{"compound": "Nd2CoNiGa2", "space_group": "Pmc2_1", "method": "PBE", "bulk modulus B_0 [GPa]": 82}
{"compound": "chalcopyrite beryllium silicon nitride", "method": "r2SCANh", "formation energy [eV atom⁻¹]": -1.4}